First-principles data

When ordered Ge0.25Sn0.625Si0.125 [Cmm2] is calculated with r2SCAN+rVV10 (remark: doubtful: it includes the strain energy of another functional's geometry), the energy of mixing from GeSi3 and GeSn3 in the Cmme structure is 46.88 meV/atom.